With r²SCAN, we obtain for Ca2Ag2Au (C2/m, monoclinic) an interband ε2 (0.5 eV) of 71, an interband ε2 (0.75 eV) of 42, an interband ε2 (1 eV) of 31, an interband ε2 (1.25 eV) of 24, an interband ε2 (1.5 eV) of 16 and an interband ε2 (2 eV) of 12.
Calculations on TiV2Re3 (P4/mmm, tetragonal) with r²SCAN yield an interband ε2 (3 eV) of 22 and an interband ε2 (5 eV) of 17.
With r²SCAN, we obtain for Y4SeS3 (Pm-3m, cubic) an interband ε2 (0.5 eV) of 5.3, an interband ε2 (0.75 eV) of 2.2, an interband ε2 (1 eV) of 1.5, an interband ε2 (1.25 eV) of 1.4, an interband ε2 (1.5 eV) of 1.2 and an interband ε2 (2 eV) of 1.1.
Calculations on Sc2TiAlN (P4/mmm, tetragonal) with r²SCAN yield an interband ε2 (0.5 eV) of 15, an interband ε2 (0.75 eV) of 15, an interband ε2 (1 eV) of 13, an interband ε2 (1.25 eV) of 13, an interband ε2 (1.5 eV) of 15 and an interband ε2 (2 eV) of 21.